r²SCAN run on LiMg6ScO8(100) slab (P4/mmm) (remark: may be polar) finished: surface energy γ = 1.26 J/m2
r2SCAN+U+rVV10 run on monoclinic CuMnO2(100) slab finished: surface energy γ = 0.62 J/m2
r²SCAN run on Hf6NiSb2 (P-62m), (11-21) surface, no spin finished: surface energy γ = 1.78 J/m2
r²SCAN run on Ni3Sn(121) slab (Pmmn), spin polarisation off finished: surface energy γ = 1.75 J/m2
GGA-PBEsol run on Ta3Ga2N(211) slab (P4_132) finished: surface energy γ = 2.24 J/m2
r²SCAN run on ordered In0.5Al0.5P(001) slab (P-4m2) finished: surface energy γ = 1.13 J/m2
r²SCAN run on Cu3GeSe4(110) slab (I-42m) finished: surface energy γ = 0.49 J/m2
r²SCAN run on Ba3ZnO4(111) slab (Pnma) (remark: perhaps lowered by a distortion) finished: surface energy γ = 0.53 J/m2
r2SCAN+rVV10 run on As3TeSe6(10-1) slab (P2_1/m) (remark: perhaps lowered by a distortion) finished: surface energy γ = 0.28 J/m2
r²SCAN run on W6Mo(32-51) slab (R-3) finished: surface energy γ = 3.72 J/m2
r2SCAN+rVV10 run on Ta2N(11-21) slab (P-31m) finished: surface energy γ = 2.77 J/m2
r²SCAN run on CaRuO4 (Cmcm), (010) surface finished: surface energy γ = 0.18 J/m2